Computed values

## BaMgGaAl2 in Imm2, #44
DFT-r2SCAN results
G: 38.5 GPa
Young's modulus (Y): 91.5 GPa
Poisson's ratio σ: 0.19
density ρ: 3.87 g/cm3
incompressibility K: 48.9 GPa
elastic anisotropy (universal index): 0.30

## SmAu2Si2 in I4/mmm
DFT-r2SCAN results
ε_2^inter(3 eV): 18
ε_2^inter(5 eV): 6.8